First-principles data

[DD-r2SCAN] cubic Y2O3 (Ia-3), Hf on Y's site, on the Y site with 6 O neighbours at a mean 2.28 Å, net spin 1 μB at charge 0 and 0 μB at charge -1, in a metastable form at charge 0: acceptor ionization energy (0/-) = 6.17 eV, (0/-) level's depth below the conduction band minimum = 0.65 eV
[r2SCAN meta-GGA] ZB GaAs, Ti_{i}, overall spin moment 2 μB when the defect charge is +2, 3 μB when it is +1 (remark: this method missed its lab check): (2+/+) level relative to the valence band maximum = 0.31 eV, (2+/+) level's depth below the conduction band minimum = 0.65 eV
[HSE06 hybrid DFT] sphalerite-type CdTe, O_{i} (remark: a lower state may be missing; spin-orbit coupling matters here, and is left out; a charge may not be stable; this method missed its lab check): (0/2-) level relative to the valence band maximum = 1.33 eV, (0/2-) level's depth below the conduction band minimum = 0.25 eV
[G0W0@r2SCAN + r2SCAN relaxation energies] luzonite Ga3AlAs4 (P-43m), Au on Ga's site, an ordered alloy (remark: not converged with the cell's size; spin-orbit coupling matters here, and is left out; less sure for a partly filled d or f shell; a lower state may be missing; not checked against measurements): acceptor ionization energy (0/-) = 0.51 eV
[DD-r2SCAN] hexagonal La2O3 (P-3m1), Cu_{La}, overall spin moment 0 μB when the defect charge is 0, 1 μB when it is -1 (remark: it has rearranged away from the named sites): acceptor ionization energy (0/-) = 1.84 eV, (0/-) level's depth below the conduction band minimum = 4.19 eV
[G0W0@r2SCAN + r2SCAN relaxation energies] α-TeO2 (P41212), Ir on Te's site (remark: spin-orbit coupling matters here, and is left out; less sure for a partly filled d or f shell; the host's gap may be too narrow; not converged with the cell's size; not checked against measurements): acceptor ionization energy (0/-) = 2.04 eV, (-/3-) level relative to the valence band maximum = 3.04 eV
[HSE06 hybrid DFT] diamond cubic Si, N_{i}–Bi_{Si}, minimum-energy configuration at every charge state: (+/0) level relative to the valence band maximum = 0.36 eV, pressure coefficient of the energy separation from the VBM up to the (+1/0) level = 6 meV/GPa, pressure coefficient of the depth of the (+1/0) charge transition level below the conduction band edge = -24 meV/GPa
[HSE06 hybrid DFT] zinc-blende ZnS (F-43m), Ag on Zn's site (remark: a charge may not be stable; less sure for a partly filled d or f shell; a lower state may be missing; the host's gap may be too narrow): (+/0) level relative to the valence band maximum = 0.09 eV, donor ionization energy (+/0) = 3.29 eV, acceptor ionization energy (0/-) = 0.67 eV, (0/-) level's depth below the conduction band minimum = 2.71 eV [experimental value: ZnS (phase not stated): defect level above the valence band 720 meV (for Ag, acceptor)]
[HISS] 4H-SiC, V_{C}–N_{C}, at the h site of C and the k site of C, spin moment 1 μB in charge state +2 and 0 μB in charge state +1 (remark: the pair isn't bound at some charges; this method missed its lab check): (2+/+) level relative to the valence band maximum = 1.65 eV, (2+/+) level's depth below the conduction band minimum = 2.04 eV
[DD-RSH-CAM] Al8SbAs7 (F-43m), H on As's site, an ordered alloy, on the 24g site with 4 Al neighbours at a mean 2.47 Å: (2+/0) level relative to the valence band maximum = 0.66 eV, (2+/0) level's depth below the conduction band minimum = 1.12 eV
[HSE06 hybrid DFT] rhombohedral LaAlO3 (R-3c), Mg on Al's site next to interstitial H, in its lowest form at each charge (remark: not checked against measurements): (+/0) level relative to the valence band maximum = 0.21 eV
[G0W0@r2SCAN + r2SCAN+rVV10 relaxation energies] ordered In0.75Al0.25As (P-43m), Au_{Al}, ordered alloy (remark: spin-orbit coupling matters here, and is left out; less sure for a partly filled d or f shell; a charge may not be stable; not converged with the cell's size; not checked against measurements): (-/2-) level relative to the valence band maximum = 0.83 eV